Calculated properties

[DFT-r2SCAN] CsSiS3 (P-1), -1.5% uniaxial strain along [100]: energy difference ΔE with respect to the unstrained lattice = 1.613 meV atom⁻¹, longitudinal stress in uniaxial tension (+) or compression (−) = -1.199 GPa
[GFN1-xTB (tight binding)] As4 Ga5 Sb1 (No. 119): bulk modulus B0 = 56 GPa
[DFT-PBEsol] Ag2 In4 Y1 (No. 123), at the lattice parameters of ScAg2In4: electrical resistivity at 300 K = 17.7 micro-ohm cm
[DFT-HSE06] C1 N2 Ti1 W2 (No. 8): mean atomic volume = 9.9 Å3/atom
[WC] C2 Nb1 W1 (No. 25): N(E) within ~0.2 eV of EF = 0.630 states/eV per atom, average vF = 3.596 10⁵ m/s
[DFT-HSE06] YNbO4 (P2/c), -1.2% uniaxial strain along [100]: lattice parameter a = 5.035 Å, lattice constant b = 5.456 Å, cell parameter along the c axis = 5.310 Å, ρ_calc = 5.625 g/cm3, mean nearest-neighbor separation = 1.955 Å, shortest O–neighbor distance in the first coordination shell = 1.843 Å [expt.: unstrained YNbO4 (C2/c): density = 5.52 g/cm³]
[DFT-r2SCAN] VWCN (P3m1), -0.8% uniaxial strain along [11-20] (remark: doubtful): total EPC strength λ = 0.106, 300 K electron mean free path = 18.64 nm
[WC] Al1 B2 N3 (No. 44), biaxial ε∥ = +2%, (010) plane: calculated minimum direct band gap = 3.422 eV
[BEEF-vdW] Ge1 Pt5 (No. 12): N(E) within ~0.2 eV of EF = 0.957 states/eV per atom
[GAM] As4 In5 Sb1 (No. 160): mean atomic volume = 32.5 Å3/atom
[DFT-HSE06] Cd3 Mg1 O8 Sn2 (No. 166): calculated E_gap = 2.07 eV
[DFT-r2SCAN] InGa4P3Sb2 (R3m), +1.5% biaxial strain in the (0001) plane: mean atomic volume = 25.3 Å3/atom